Q: What does DFT-HSE06 give for a (010)-oriented surface of TiMo$_{3}$ (Immm, orthorhombic) (film thickness 4.4 Å)?
A: The calculated band gap is 0.00 eV.

Q: What does EV93 give for Sr2LaAl2Ge4 (C2/m)?
A: The calculated band gap is 0.00 eV.

Q: What does DFT-HSE06 give for a (10$\bar{1}$0)-oriented surface of TaMnGe (P$\bar{6}$2m, hexagonal) (film thickness 11.1 Å)?
A: The calculated band gap is 0.00 eV.

Q: What does HISS+SOC give for a (100)-oriented surface of Al$_{5}$P$_{2}$As$_{3}$ (C2, monoclinic) (film thickness 17.7 Å)?
A: The calculated band gap is 1.07 eV.

Task: estimate the DFT-PBEsol result for a (100) film of SrMg$_{2}$Ir$_{2}$ (slab thickness of about 11 Å, surface indexed in the ordered cell).
Answer: calculated band gap 0.00 eV

Q: What does DFT-HSE06 give for Cs$_{2}$Rb$_{2}$Cd$_{4}$Sb$_{3}$As (I4mm, tetragonal) (remark: doubtful)?
A: The calculated band gap is 0.28 eV.

Task: estimate the TASK result for a (100)-oriented surface of AuSn (Pnma, orthorhombic) (film thickness 8.7 Å).
Answer: calculated band gap 0.00 eV
Experiment gives bulk AuSn (B8_1, P63/mmc) a band gap of 0 eV (a metal, no gap).

Task: estimate the PBEsol+DMFT result for a (110)-oriented surface of CrZn$_{4}$ (I4/m, tetragonal) (film thickness 4.2 Å).
Answer: calculated band gap 0.00 eV

Q: What does DFT-r2SCAN give for a (001)-oriented surface of tetragonal yttrium dicarbide (I4/mmm, tetragonal) (film thickness 9.2 Å)?
A: The calculated band gap is 0.00 eV.
In experiments on bulk YC2 (CaC2 type (C11a), body-centred tetragonal, I4/mmm), the band gap is 0 eV (a metal, no gap).

Q: What does DFT-PBEsol give for BiSF (P6$_{3}$mc, hexagonal)?
A: The calculated band gap is 1.66 eV.

Task: estimate the rev-vdW-DF2 result for a (110) film of HfTiNbSn (approximately 12 Å thick, with Al on the outermost Sn sites).
Answer: calculated band gap 0.00 eV

Q: What does HSE12 give for Zr$_{2}$Sn$_{2}$S$_{7}$Se (Pm, monoclinic)?
A: The calculated band gap is 1.17 eV.

Q: What does WC give for a (110) film of LaYRuCu (about 7 Å thick, with Au for the outermost Cu)?
A: The calculated band gap is 0.00 eV.

Q: What does rVV10 give for a sheet of Mo$_{2}$S$_{3}$Te (Pmc2$_{1}$, orthorhombic) (3-layer stack)?
A: The calculated band gap is 0.00 eV.

Task: estimate the r²SCAN+rVV10 result for PtTa$_{2}$S$_{4}$Se$_{2}$ (C2/m, monoclinic).
Answer: calculated band gap 0.00 eV

Task: estimate the DFT-HSE06 result for Ni$_{10}$Au$_{2}$InCo$_{3}$ (Pmmm, orthorhombic).
Answer: calculated band gap 0.00 eV

Task: estimate the DFT-HSE06 result for Hg$_{2}$Zn$_{3}$S$_{4}$Te (Cm, monoclinic).
Answer: calculated band gap 0.41 eV

Q: What does OFR2 give for a (010)-oriented surface of Rh$_{5}$Si$_{3}$ (Pbam, orthorhombic) (film thickness 10.1 Å)?
A: The calculated band gap is 0.00 eV.

Q: What does DFT-PBEsol give for a (11$\bar{2}$0)-oriented surface of KRhF$_{6}$ (R$\bar{3}$m, rhombohedral) (film thickness 11.3 Å)?
A: The calculated band gap is 0.00 eV.

Q: What does DFT-HSE06 give for TiNi3Zn2 (P-3m1)?
A: The calculated band gap is 0.00 eV.

Task: estimate the DFT-r2SCAN result for Na$_{2}$PuCl$_{6}$ (C2/m, monoclinic) (remark: doubtful: the run may have ended in a false, metastable or unconverged electronic or spin state).
Answer: calculated band gap 0.87 eV

Q: What does HISS give for Cr2Ta2C3 (C2/m)?
A: The calculated band gap is 0.00 eV.

Q: What does HSE12 give for a (100)-oriented surface of Mg$_{2}$LaZn$_{2}$ (I4/mmm, tetragonal) (film thickness 8.6 Å)?
A: The calculated band gap is 0.00 eV.

Q: What does DFT-r2SCAN give for La$_{8}$Ag$_{6}$CuAu (I4/mmm, tetragonal)?
A: The calculated band gap is 0.00 eV.